Simulation summary

Al3As4B [Cm]
functional: r2SCAN
average distance from As to the nearest atom: 2.220 Å

AlAsGeSr2 [P21/m]
functional: r2SCAN
average distance from As to the nearest atom: 2.366 Å

Rb8Pt2AsP3 [Cm]
functional: r2SCAN
average distance from As to the nearest atom: 2.357 Å
average distance from P to the nearest atom: 2.232 Å